First-principles data

1. La4Ni2Ru in I-42d: r2SCAN meta-GGA shear modulus μ 11 GPa, Young's modulus 30 GPa
2. Fe3In2GaO9 in P6_3/mcm: r2SCAN+U shear modulus μ 76 GPa, Young's modulus 201 GPa
3. Ta3Nb2Ir15 in R-3m: r2SCAN meta-GGA shear modulus μ 220 GPa, Young's modulus 545 GPa
4. MnPt2 in I4_1/amd: r2SCAN meta-GGA shear modulus μ 89 GPa, Young's modulus 232 GPa
5. FeCo3 in Immm: r2SCAN meta-GGA shear modulus μ 111 GPa, Young's modulus 281 GPa
6. CuMnSbO4 in Imma: r2SCAN+U shear modulus μ 47 GPa, Young's modulus 124 GPa
7. Nb2Te3 in C2/m: r2SCAN+rVV10 shear modulus μ 33 GPa, Young's modulus 83 GPa
8. CsAsO3 in Pbcm: r2SCAN meta-GGA shear modulus μ 14 GPa, Young's modulus 34 GPa
9. Hf3Tc4Zn in Im-3m: r2SCAN meta-GGA shear modulus μ 82 GPa, Young's modulus 216 GPa
10. Y3Fe4Rh2Ge2Si4 in I4/mmm: r2SCAN meta-GGA shear modulus μ 72 GPa, Young's modulus 182 GPa
11. Bi2FeO5 in P2_1: r2SCAN+U shear modulus μ 40 GPa, Young's modulus 95 GPa
12. AlB2-type zirconium diboride: r2SCAN meta-GGA shear modulus μ 237.5 GPa, Young's modulus 538 GPa [experiment: shear modulus 220 GPa (ceramic, >95% dense), Young's modulus 500 GPa (298 K, common value for TiB2, ZrB2 and HfB2)]
13. Fe4Ti3O12 in P1: r2SCAN+U shear modulus μ 52 GPa, Young's modulus 139 GPa
14. Fe6Cu2Al in R-3: r2SCAN meta-GGA shear modulus μ 67 GPa, Young's modulus 175 GPa
15. alpha-NiMoO4 in C2/m: r2SCAN+U shear modulus μ 52 GPa, Young's modulus 138 GPa
16. Pt3AlO2 in P-3m1: r2SCAN meta-GGA shear modulus μ 76 GPa, Young's modulus 206 GPa
17. NbV7Te8 in C2/m: r2SCAN+rVV10 shear modulus μ 46 GPa, Young's modulus 114 GPa
18. Zn2SiO4 in Imma: r2SCAN meta-GGA shear modulus μ 35 GPa, Young's modulus 93 GPa
19. AlPO4 in P-4m2: r2SCAN meta-GGA shear modulus μ 76 GPa, Young's modulus 191 GPa [experiment: AlPO4 (α-quartz type, P3121): shear modulus 33.02 GPa (298 K, Hill average from single-crystal constants, ultrasonic pulse)]
20. indium vanadate in Pnc2: r2SCAN meta-GGA shear modulus μ 53 GPa, Young's modulus 142 GPa
21. BiRuO4 in Fdd2: r2SCAN meta-GGA shear modulus μ 52 GPa, Young's modulus 134 GPa
22. Lu2FeCoC2 in P4_2/mcm: GGA-PBEsol shear modulus μ 77 GPa, Young's modulus 197 GPa
23. ScZrVFe3 in P63mc: r2SCAN meta-GGA shear modulus μ 62 GPa, Young's modulus 156 GPa
24. HgReCl6 in P-31c: r2SCAN+rVV10 shear modulus μ 7 GPa, Young's modulus 18 GPa